Simulation summary

Task: estimate the r²SCAN+rVV10 result for the reaction AsH3(g) → AsH2* + H* (dissociative adsorption; AsH2 goes to the Ga atom and H to the Sb atom) at two bonded surface atoms (bare Ga and bare Sb) on clean GaAs (110) facet (1.35 nm² cell).
Answer: As-Ga distance at the transition state (a bond that the reaction forms) 2.58 Å, H-Sb distance at the transition state (a bond that the reaction forms) 2.10 Å, As-H distance at the transition state (a bond that the reaction breaks) 2.09 Å and lower bound on the transition state's imaginary frequency 583 cm-1